At the HISS level, a (110) slab of NbPdZr2 (P4/mmm) (slab thickness = 4.7 Å) shows an electron work function of 3.79 eV.
At the GAM level, a (001) film of La3Ga2Ge4 (about 8 Å thick (on the ordered crystal's own axes), with Sn for the outermost Ga) shows an electron work function of 3.67 eV.
According to r2SCAN+SOC, a (110) slab of molybdenum monophosphide (I41md) (slab thickness = 6.8 Å) has an electron work function of 4.33 eV.
According to TASK, a (110) slab of AlMgNbRu (F-43m) (slab thickness = 17.7 Å) has an electron work function of 3.88 eV.
At the DFT-LDA level, a sheet of MoSe4V (Pm) (N = 2 layers) shows an electron work function of 5.74 eV.
At the HSE06 hybrid DFT level, a (10-10) film of PtSrZn (with a thickness of about 12 Å, orientation given in the ordered crystal's own axes) shows an electron work function of 2.33 eV.
According to DFT (PBEsol), a neutral Se vacancy (next to 2 Mo and 1 Pt) in a sheet of MoPtSe6V (supercell of 27 atoms) (remark: doubtful) has an electron work function of 5.24 eV.
At the r2SCAN meta-GGA level, a (101) slab of SnTiZr (P4/nmm) (slab thickness = 10.6 Å) shows an electron work function of 2.84 eV.
According to DFT (PBEsol), a (0001) film of FeMn3 (film thickness ca. 12 Å, {0001} surface in the underlying hexagonal setting, Ni substitution at the outermost Fe positions) has an electron work function of 5.05 eV.
At the HSE06 hybrid DFT level, a (10-10) slab of diindium selenide (P-3m1) (slab thickness = 10.5 Å) shows an electron work function of 3.68 eV.
According to r2SCAN+D3(BJ)-ATM+SOC, a (11-20) slab of B4TaV (P6/mmm) (slab thickness = 9.1 Å) has an electron work function of 4.95 eV.
According to DFT (PBEsol), a (010) slab of Si3Ti2V (Amm2) (slab thickness = 3.7 Å) has an electron work function of 4.57 eV.
At the r2SCAN meta-GGA level, a (100) slab of Co3Ga (I4/mmm) (slab thickness = 3.6 Å) shows an electron work function of 4.38 eV.
According to r2SCAN meta-GGA, a (110) slab of Ni7Rh3 (C2/m) (slab thickness = 13.8 Å) (remark: doubtful) has an electron work function of 4.68 eV.
According to HSE06 hybrid DFT, a (100) slab of Ba4LaO5 (I4) (slab thickness = 4.3 Å) has an electron work function of 1.92 eV.
At the r2SCAN meta-GGA level, a (001) slab of BiIrP (P21/c) (slab thickness = 11.7 Å) shows an electron work function of 4.59 eV.
At the HSE06 hybrid DFT level, the (001) surface of Au3Ag2In (P2/m) (6.4 Å film) (remark: doubtful: the k-mesh, or the interpolation on it, may be too coarse) shows an electron work function of 4.41 eV.
According to HSE06 hybrid DFT, the (10-10) surface of Fe3Co2Pt (P-3m1) (7.0 Å film) has an electron work function of 4.12 eV.
At the DFT-LDA level, a (11-20) slab of AlC2SbZr4 (P-6m2) (slab thickness = 8.3 Å) shows an electron work function of 3.68 eV.
According to DFT (PBEsol), a (110) slab of AlMoTaTi (P4mm) (slab thickness = 9.2 Å) has an electron work function of 4.87 eV.
At the DFT (PBEsol) level, the (11-20) surface of PdAuSnSb (P3m1) (8.4 Å film) shows an electron work function of 4.64 eV.
According to r2SCAN meta-GGA, a (11-20) slab of Hf2InN (R3m) (slab thickness = 9.6 Å) has an electron work function of 3.45 eV.
At the rMS-RPBEl level, a (111) film of Mn3Sb (thickness ≈ 9 Å) shows an electron work function of 3.90 eV.
According to HSE06 hybrid DFT, the (11-20) surface of Mo3MnAl2C2 (P3m1) (5.9 Å film) (remark: doubtful) has an electron work function of 4.00 eV.